Computed values

According to r2SCAN, interstitial H (charge +1) in amorphous In-Ga-Zn oxide (In:Ga:Zn = 3:1:1) (remark: not checked against measurements; a learned potential made the glass; with the core hole its sign may differ; some sites aren't minima in HSE06; some sites include a lasting rearrangement of the glass) has a spread (1σ) of the initial-state O 1s BE shift among 32 sites, each the average over O within 4 Å of the defect not in hydroxyls, relative to the same atoms in the defect-free structure of 0.07 eV.